Computed values

crystal & symmetry & system & theory & remark & result \\
\hline
copper dialuminide & I4/mcm, #140 & Ga diffusion by exchange with a vacancy, Al-site substitutional–vacancy pair, vacancy also on the Al site & PBEsol on r2SCAN geometries & not checked against measurements; an upper bound; activation energies built on it missed their lab check & migration barrier (within the (110) plane) 0.64 eV; upper bound on the migration barrier (in all three dimensions) 1.03 eV; top of the highest hop in which the guest moves (above the lowest guest-vacancy pair) 0.45 eV \\
neutral He atom interacting with a neutral V atom in vacuum & - & lowest-energy spin-unrestricted solution found & scalar-relativistic ωB97M-V & unlike r2SCAN's & net number of unpaired spins (1.5 Å apart) 3; net number of unpaired spins (2.4 Å apart) 3 \\
F-terminated Si$_{0.5}$Ge$_{0.5}$(100)-(2×1) surface with one F per dimer atom & - & etch step (*Si)SiF3 + *Ge-F → *Si + *Ge + SiF4(g) (SiF4 leaving, with a neighbour's F; once the site has reacted with 2 F2), starting site geometry: one Si bound to F (1.56 Å), F (1.59 Å), F (1.60 Å) and Si (2.34 Å), cell area: 1.22 nm² & HSE06-D3(BJ)//r2SCAN+rVV10 with a ωB97M-V cluster correction & r2SCAN+rVV10 missed its lab check on desorption; one random arrangement of the alloy & reaction energy (to the separated products) 0.33 eV; desorption energy of the gaseous product 0.36 eV \\
In interstitial in a-Si$_2$N$_2$O & - & in the +2 charge state, mean over the most stable site of each cell & r2SCAN & this method missed its lab check; a learned potential made the glass; the guest binds to a flaw of the glass in some cells & distance from In to its nearest atom 2.15 Å \\